gas-phase reaction InMe3(NH2Me) → InMe3 + MeNH2 by a collision-limit estimate on ωB97M(2)//PBE0-D3(BJ) (remark: not checked against measurements) => log10 of an upper bound on the high-pressure rate constant in s⁻¹ (200 °C) 9.8, log10 of an upper bound on the high-pressure rate constant in s⁻¹ (300 °C) 11.2, log10 of an upper bound on the high-pressure rate constant in s⁻¹ (400 °C) 12.2
gas-phase negative ion formation via e⁻ + S(O)H → SO⁻ + H by r2SCAN-D4//ωB97X-D3(BJ) (remark: not checked against measurements) => thermochemical threshold energy at 0 K 1.42 eV
amorphous SiO2 surface bearing 4.1 OH groups per nm², reaction O-H* + WCl5 → O-WCl4* + HCl at a full inhibitor layer of bis(dimethylamino)dimethylsilane (bound by SiMe2(NMe2)2 + H* → SiC4H12N* + C2H7N; 2.1 per nm²), less one molecule per cell,, slab cell with a surface area of 1.45 nm² by r2SCAN+rVV10 (remark: one patch of a glass that a learned potential made; the reference layer relaxed to a lower form; the slab has a lower form) => Bader charge of the reacting O atom at the transition state -1.41 e, Bader charge of the reacting H atom at the transition state 0.49 e, Bader charge of the reacting W atom at the transition state 2.36 e, Bader charge of the reacting Cl atom at the transition state -0.47 e
gas-phase silylation Al(CH3CH(CH3)O)(CH3)2 + Si2H6 → Al(SiH3)(CH3)2 + SiH3OCH(CH3)2 by transition-state theory with Eckart tunneling on PW6B95-D3(BJ)//ωB97X-D3(BJ) (remark: not checked against measurements) => log10 of the rate constant in cm³ molecule⁻¹ s⁻¹ (100 °C, high-pressure limit) -21.1, log10 of the rate constant in cm³ molecule⁻¹ s⁻¹ (200 °C, high-pressure limit) -20.0, log10 of the rate constant in cm³ molecule⁻¹ s⁻¹ (300 °C, high-pressure limit) -19.2, log10 of the rate constant in cm³ molecule⁻¹ s⁻¹ (400 °C, high-pressure limit) -18.7
rutile TiO2 (P4_2/mnm), barium substituting for titanium, μ_i = μ_i(pure element) for every species by rev-vdW-DF2 with HSE06 band edges (remark: not converged with the cell's size; not checked against measurements) => formation energy with Fermi level in mid gap 6.32 eV, most stable charge with Fermi level in mid gap -2 e
amorphous InGaZnO4, O atom (bonded to 1 In, 1 Ga and 1 Zn; 3.71 Å from the defect) at interstitial H (charge +1; as a hydroxyl; nearest metals Ga at 2.3 Å, Zn at 2.4 Å, Zn at 2.6 Å, In at 2.8 Å and In at 2.8 Å) by r2SCAN meta-GGA (remark: not checked against measurements; a learned potential made the glass; includes a lasting rearrangement of the glass; without the cell's charged background, about 0.2 eV higher per unit of positive charge; with the core hole its sign may differ) => initial-state O 1s binding-energy shift (relative to its element's mean in the defect-free film) -0.29 eV, initial-state O 1s binding-energy shift (relative to the same atom without the defect) -0.33 eV
amorphous In-Zn oxide (In:Zn = 1:3), Zn atom (bonded to 4 O; 2.45 Å from the defect) at an O vacancy holding two H (charge +2; as one H on metal and a hydroxyl; the missing O was bonded to 3 In and 1 Zn; nearest metals Zn at 2.1 Å, In at 2.1 Å, In at 2.2 Å, In at 2.7 Å and Zn at 2.8 Å) by HSE06 on r2SCAN geometries (remark: such values missed their lab check; a learned potential made the glass) => quadrupole coupling C_Q of ⁶⁷Zn 25.7 MHz
the (001) surface of polar orthorhombic (Pca21) ZrO2, polar axis c, with water at a chemical potential of -1.5 eV from a free molecule's energy at 0 K, lowest termination found, mean of both sides, with H⁺ taken off on the polarization's positive face and H⁺ added on its negative one by r2SCAN+rVV10 (remark: this method missed its lab check) => surface energy 1.61 J/m²
a-Si3N4 with an areal density of 4.3 per nm² for NH2 and 4.3 per nm² for NH, MoO2Cl2 adsorbed on a full inhibitor layer of pivalic acid (bound by tBuCOOH + NH2* → C5H9O2* + NH3; 3.4 per nm²), less one molecule per cell,, 1.16 nm² slab cell, gas phase at 10 Pa by transition-state theory on rev-vdW-DF2//r2SCAN+rVV10 (remark: not checked against measurements; one patch of a glass that a learned potential made; the slab has a lower form; with estimated vibrations) => log10 of the equilibrium fractional coverage by the intact molecule, ignoring reactions (400 °C) -8.7
Cu (Fm-3m), Mo substituting for Cu at an intrinsic stacking fault (ISF) on (111) by RPBE on r2SCAN geometries (remark: not checked against measurements) => segregation energy (on the site nearest the fault plane, negative if bound) 0.056 eV, segregation energy (on the lowest site near the fault, negative if bound) -0.010 eV
reaction 28 TiAl(s) + Ti(N(CH3)2)2Cl2(g) → 14 TiAl2(s) + TiCl2(s) + 2 Ti2N(s) + 6 TiH2(s) + 4 TiC(s) by r2SCAN+rVV10//rev-vdW-DF2 (remark: this method missed its lab check, putting depositions too far uphill) => electronic reaction energy -19.68 eV, reaction free energy with each gas at 1 bar (200 °C) -18.17 eV, reaction free energy with each gas at 1 bar (300 °C) -17.66 eV, reaction free energy with each gas at 1 bar (400 °C) -17.16 eV
Ce-doped polar orthorhombic ZrO2 (Pca2₁) with Ce on 6.25% of cation sites, (111) film with ε_xx = ε_yy = -2% in the film plane, one Zr30Ce2O64 SQS supercell, all polar units switched together via the tetragonal phase by DFT-LDA (remark: not checked against measurements) => switching barrier 29.3 meV per formula unit, energy of the reversed state relative to the start, with the dopants left in place 7.8 meV per formula unit, spontaneous polarization (half the charge switched along c) 56.9 μC/cm²